Calculated properties

formula & system & functional & remark & quadrupole coupling C_Q of ¹⁷O [MHz] \\
\hline
amorphous InGaZnO$_{4}$ generated with a cooling rate of 270 K/ps & O atom (bonded to 1 In, 1 Ga and 1 Zn at 1.79 to 2.06 Å), melt-quench model no. 8, without defects & LAK on r2SCAN geometries & such values missed their lab check; a learned potential made the glass & 5.32 \\